formula; symmetry; system; functional; remark; result
AlBr₂I on Al-terminated Al₃Ta(110); -; -; r2SCAN+rVV10//rev-vdW-DF2; the same calculation in rev-vdW-DF2 missed its lab check on binding energies; "Gibbs free energy change on adsorption (harmonic) at 200 °C and 10 Pa -1.26 eV; Gibbs free energy change on adsorption (harmonic) at 300 °C and 10 Pa -0.98 eV; Gibbs free energy change on adsorption (harmonic) at 400 °C and 10 Pa -0.72 eV"
an interstitial O2 molecule in amorphous In-Ga-Zn oxide (In:Ga:Zn = 3:2:1); -; at a site beside a void where it rests at charge 0 as a triplet O2 molecule, with O bonded to no metal, and O bonded to no metal; hybrid DFT (HSE06); "a learned potential made the glass; not checked against measurements, and a related check on crystals missed; one site in one model"; "trap depth Ec − Et (2-/0) 0.51 eV; trap depth Ec − Et (-/0) 0.61 eV; trap depth Ec − Et (2-/-) 0.42 eV"
pair of neutral Na and W atoms in vacuum; -; interaction energy as a fraction of the bare internuclear repulsion, lowest state identified; scalar-relativistic r2SCAN; not checked against measurements; "φ(r = 0.6 Å) 0.0330; φ(r = 0.7 Å) 0.0220; φ(r = 0.8 Å) 0.0154"
h-boron nitride; P6₃/mmc, hexagonal; W_B center; DD-RSH-CAM; "spin-orbit coupling matters here, and is left out; less sure for a partly filled d or f shell; a charge may not be stable"; "trap level Et − Ev (2+/3+) 0.12 eV; trap depth Ec − Et (2+/3+) 6.61 eV"
an isolated pair of neutral W and Tl atoms; -; lowest electronic state found, relative to the separate atoms; scalar-relativistic MP2; "not checked against measurements; lacks spin-orbit coupling, which matters here"; pair potential V(r) at r = 2.6 Å -1.763 eV
layered hexagonal (held flat) AlN with In on 16.7% of the cation sites; -; clamped to the wurtzite phase's (0001) plane at -3% biaxial strain, one quasi-random Al40In8N48 cell; DFT-LDA; not checked against measurements; "a-axis length 3.059 Å; unit-cell parameter c 5.420 Å"
gas-phase dissociation Ru(CO)4(CNMe) → Ru(CO)3(CNMe) + CO; -; CNMe: methyl isocyanide; ωB97M-V//ωB97X-D3(BJ); not checked against measurements; bond dissociation energy at 0 K 1.29 eV
amorphous-phase InGaZnO₄; -; "In atom (bonded to 6 O; 2.63 Å from the defect) at interstitial H (charge -1; as a hydroxyl; nearest metals Zn at 2.4 Å, Zn at 2.5 Å, Zn at 2.6 Å, In at 2.6 Å and Ga at 2.8 Å)"; LAK on r2SCAN geometries; "such values missed their lab check, which had only other elements; a learned potential made the glass; it may ionize in a larger cell; metals trap two of the electrons, and in HSE06 such forms are almost never as stable as charge +1"; C_Q(¹¹⁵In) 184 MHz
(101) face of alpha-cristobalite SiO₂ carrying 4.9 hydroxyls per square nanometre as single silanols; -; "C atom (bonded to 2 H and 2 C; one of 2 alike) of intact adsorbed Mg(EtCp)2, coverage 0.61 × 10¹⁴ cm⁻²"; r2SCAN on r2SCAN+rVV10 geometries; -; "ground-state Bader charge of C 0.06 e; QTAIM charge of C in the presence of the core hole, including the hole's charge -1.09 e; adsorbate's uptake of Bader electrons in response to core ionisation (overstates the charge transfer) 0.05; max–min spread in initial-state C 1s chemical shifts among like atoms 0.06 eV"
gaseous YCl3; -; -; PBE0-D3(BJ); -; "distance from the central Y to the ligand Cl atom 2.431 Å; intrinsic atomic orbital partial charge on the central yttrium 1.31 e; QTAIM charge on the central Y 2.16 e"
non-polar Pbcn phase of HfO₂ with 6.25% of the cations replaced by La and 6.25% by Ta; -; fully relaxed Hf₂₈La₂Ta₂O₆₄ supercell, one special quasi-random structure; r2SCAN+rVV10; -; "CN_eff(O) 2.8; average bond length of O 2.081 Å"
reaction Ir(C2H4)* → Ir* + C2H4* on Ir(111) precovered with 3.9 CO per nm²; -; in-plane cell area 1.03 nm²; optB88-vdW//rev-vdW-DF2; this method puts whole depositions too far uphill; reaction energy at infinite separation of the adsorbed species 1.08 eV
gaseous AlH(NH2)2⁺; -; doublet, cation of: diamidohydridoaluminium; ωB97X-D3(BJ); -; "Hirshfeld spin population per amido ligand (lowest value) 0.12; maximum integrated Hirshfeld spin density on one amido group 0.87"
gas-phase dissociation Zr(OiPr)4⁺ → Zr(OiPr)3⁺ + OiPr; -; -; ωB97M-V//ωB97X-D3(BJ); not checked against measurements; ΔE_diss(0 K) 1.95 eV
monoclinic hafnium dioxide; -; F_O–Al_Hf, charge 0, on the O site with 3 Hf at 2.04 to 2.14 Å, atom: Hf with 6 O at 2.03 to 2.22 Å and 1 F at 2.16 Å, 2.2 Å from the defect; HSE06 ΔSCF on r2SCAN geometries; "such values missed their lab check, which had only other elements; the frozen core may make Hf's shifts 10 to 20% too large"; change in hafnium 4f binding energy from its perfect-crystal value 0.34 eV
MoCl₃ + I channel of gas-phase MoCl₃I dissociation; -; -; ωB97M-V//ωB97X-D3(BJ); not checked against measurements; bond dissociation energy at 0 K 1.91 eV